Formula, Space group, Method, Polycrystalline shear modulus in the Voigt-Reuss-Hill approximation [GPa], E_VRH [GPa], C11 [GPa], C12 [GPa], C13 [GPa], C33 [GPa]
In3B2NAs4, R3m, MACE-MPA-0 (machine-learned potential), 21.11, 56.97, 86.12, 36.05, 57.12, 112.8
CdHg2MgTe4, I-4, MACE-MPA-0 (machine-learned potential), 13.37, 35.59, 45.96, 29.76, 29.66, 44.75